DFT results

- gaseous SnH3(NHMe), name: trihydrido(methylamido)tin: ωB97M-V//ωB97X-D3(BJ) change in the cation's energy on relaxing from the neutral's geometry -0.70 eV
- gaseous Ag(MeCp), name: (methylcyclopentadienyl)silver: ωB97M-V//ωB97X-D3(BJ) change in the cation's energy on relaxing from the neutral's geometry (the cation is rearranged) -0.38 eV, change in the anion's energy on relaxing from the neutral's geometry -0.15 eV
- gaseous RuHF3, name: trifluorohydridoruthenium: ωB97M-V//ωB97X-D3(BJ) (remark: a ground state's spin is unsure) change in the cation's energy on relaxing from the neutral's geometry -0.31 eV, change in the anion's energy on relaxing from the neutral's geometry -1.52 eV
- gaseous In(iPr)3, name: triisopropylindium: ωB97M-V//ωB97X-D3(BJ) change in the cation's energy on relaxing from the neutral's geometry -0.94 eV
- gaseous W(O)H, name: hydridooxotungsten: ωB97M-V//ωB97X-D3(BJ) change in the cation's energy on relaxing from the neutral's geometry -0.48 eV, change in the anion's energy on relaxing from the neutral's geometry -0.01 eV
- gaseous Si(OH)(OtBu)2, name: bis(tert-butoxo)(hydroxo)silicon: ωB97M-V//ωB97X-D3(BJ) change in the cation's energy on relaxing from the neutral's geometry -1.57 eV, change in the anion's energy on relaxing from the neutral's geometry -0.93 eV
- gaseous Zn(allyl)Cl, name: (allyl)chlorozinc: ωB97M-V//ωB97X-D3(BJ) change in the cation's energy on relaxing from the neutral's geometry -0.48 eV
- gaseous WPhCl5, name: pentachloro(phenyl)tungsten: ωB97M-V//ωB97X-D3(BJ) change in the cation's energy on relaxing from the neutral's geometry -0.43 eV, change in the anion's energy on relaxing from the neutral's geometry -0.23 eV
- gaseous Bi(SiH3)3, name: tris(silyl)bismuth: ωB97M-V//ωB97X-D3(BJ) change in the cation's energy on relaxing from the neutral's geometry -1.07 eV
- gaseous Y(EtCp), name: (ethylcyclopentadienyl)yttrium: ωB97M-V//ωB97X-D3(BJ) (remark: a ground state's spin is unsure) change in the cation's energy on relaxing from the neutral's geometry (the cation is rearranged) -0.22 eV, change in the anion's energy on relaxing from the neutral's geometry -0.02 eV
- gaseous ZnEtPh, name: ethyl(phenyl)zinc: ωB97M-V//ωB97X-D3(BJ) change in the cation's energy on relaxing from the neutral's geometry -0.36 eV
- gaseous AgCl(NH3), name: amminechlorosilver: ωB97M-V//ωB97X-D3(BJ) change in the cation's energy on relaxing from the neutral's geometry -0.02 eV, change in the anion's energy on relaxing from the neutral's geometry (the anion is in loosely held pieces) -0.09 eV